DFT results

formula  case  theory  remark  result
unsupported 6-cation-layer HfO₂ (1̄11) slab cleaved from the monoclinic P21/c phase  Y-doped on Hf sites in a 2×1 cell, 2 Y and 1 O vacancy per 87 Å² cell, bare, dopants in the outermost cation layer  LDA on r2SCAN+rVV10 geometries  not checked against measurements  energy of solution of cubic bixbyite Y₂O₃ with formation of monoclinic HfO₂ -0.519 eV per Y; change in vacuum-level offset upon doping (face nearer the dopants minus far face) -0.52 eV
suspended 6-cation-layer-thick TiO₂ membrane cut parallel to the (101) plane of anatase (I41/amd)  2×1, bare, 1 Y for Ti and 1 interstitial H per cell (39 Å²), dopants in the topmost cation layer  r2SCAN on r2SCAN+rVV10 geometries  not checked against measurements  solution energy (taking up bixbyite Y2O3 and H2O and giving off rutile TiO2) -0.063 eV per Y; change in vacuum-level offset upon doping (face nearer the dopants minus far face) -1.49 eV
a free-standing (001) film of 6 cation layers cut from antipolar orthorhombic (Pbca) Hf0.5Zr0.5O2  indexed on a 10.0 × 5.2 × 5.1 Å cell, Hf and Zr in alternate planes, bare, doped with 2 Y for Hf and 1 O vacancy per 53 Å² cell, dopants in the outermost cation layer  LDA on r2SCAN+rVV10 geometries  not checked against measurements; includes a lasting rearrangement of the host  energy of solution of cubic bixbyite Y₂O₃ with formation of monoclinic HfO₂ -0.377 eV per Y; change in vacuum-level offset upon doping (face nearer the dopants minus far face) -0.11 eV